Calculated properties

Compound, Symmetry, Method, Field gradient Vzz (Sr) [×10²¹ V/m²], Field gradient's asymmetry (Sr), Quadrupole coupling size (Sr) [MHz], Highest NQR line (Sr) [MHz]
SrPd3Ag9, C2/m, DFT (r2SCAN), 1.28, 0.81, 9.45, 1.49